| Formula | Case | Theory | Remark | Result |
|---|---|---|---|---|
| intermediate INT1 of aqueous-phase Si–N bond scission by NH₂O⁻ in the Si3N4 model cluster Si(NHSiH₃)₂(OH)-NHSiH₃ | 3 further explicit waters, etchant at 1 mol/L, associative path; at this point: adduct | B3LYP-D4/C-PCM | - | length of the Si–N bond to the leaving group 1.829 Å |
| bare (110) face of tungsten | HfI4 adsorbed on a full inhibitor layer of butanal (bound by butanal → C4H7O* + ½ H2; 4.0 per nm²), 1.48 nm² cell | rev-vdW-DF2//r²SCAN+rVV10 | not checked against measurements | molecular ΔE_ads (negative for binding) -0.34 eV |
| CCCCC* on Al/Co-terminated CoAl(110) | - | r²SCAN+rVV10//rev-vdW-DF2 | the same calculation in rev-vdW-DF2 missed its lab check; the slab's lower magnetic state isn't used | formation energy ΔEf with respect to gaseous CH₄ and H₂ 9.06 eV |
| bare amorphous InGaZnO4 | C atom (in CH3; bonded to 3 H, and to In of the surface) of reacted AlMe3 (split into C2H6Al (on O and Zn) and CH3 (on In)), coverage 0.86 per nm² | PBEsol ΔSCF on r²SCAN+rVV10 geometries | its lab check passed, but had no case like this; one small patch, and a learned potential made the glass; other products may be lower | binding energy Eb of the carbon 1s level with respect to the vacuum level of the surface without adsorbates (calibrated to one measured line) 289.55 eV |